Calculated properties

Q: What does DFT-r2SCAN give for Be7SiN6 in Pmm2?
A: The electronic permittivity by r2SCAN is 4.31.